Computed values

With DFT-PBE, we obtain for a 2D slab of GeBi2STe3 (remark: doubtful) a conduction band minimum below the vacuum level of 4.87 eV.
Calculations on a sheet of SnSSe with WC yield a conduction band minimum below the vacuum level of 5.29 eV.
Calculations on a 2D slab of In2GaSe2S (uniaxially strained by -0.75% along a shortest lattice vector) with HSE06@PBE yield a conduction band minimum below the vacuum level of 4.05 eV.
Calculations on a 2D slab of In5GaSe6 (+1.5% equibiaxial in-plane strain) with DFT-r2SCAN (remark: doubtful) yield a conduction band minimum below the vacuum level of 4.49 eV.
With DFT (LDA), we obtain for a 2D slab of WMoS3Se (-0.8% in-plane uniaxial strain perpendicular to the shortest lattice vector) (remark: doubtful) a conduction band minimum below the vacuum level of 4.45 eV.
Calculations on a 2D slab of arsenic(III) telluride with DFT-PBE yield a conduction band minimum below the vacuum level of 3.67 eV.
With HSE06@PBE, we obtain for a 2D slab of hafnium disulphide a conduction band minimum below the vacuum level of 4.72 eV.
With DFT-PBE, we obtain for a 2D slab of nickel dibromide (+2% in-plane uniaxial strain perpendicular to the shortest lattice vector, other dimensions fixed) a conduction band minimum below the vacuum level of 5.01 eV.